Simulation summary

MnAu2In intermetallic (space group Pmmm, No. 47) was studied in DFT-PBEsol, where its a-axis length equals 3.681 Å, its unit-cell edge length b equals 4.303 Å, its unit cell dimension c equals 4.374 Å, its density equals 13.51 g/cm³ and its mean nearest-neighbour (NN) spacing equals 2.831 Å.

Pb5STe4 (space group R-3m, No. 166) (+0.75% equibiaxial strain in (11-20)) was studied in PET-OMat-S (machine-learned potential), where its strain energy equals 0.814 meV per atom and its ⟨σ_∥⟩ (tension positive) equals 0.491 GPa.

cadmium tin zinc telluride (CdSnZn2Te4) (space group I-4, No. 82) was studied in DFT (LDA) (remark: doubtful: it includes the strain energy of another functional's geometry), where its formation enthalpy equals -0.19 eV atom⁻¹.

Within DFT-PBEsol, ZrMnZn3Hg intermetallic (space group R3m, No. 160) (+1.6% uniaxial strain parallel to [0001]) is found to have a theoretical band gap of 0.00 eV.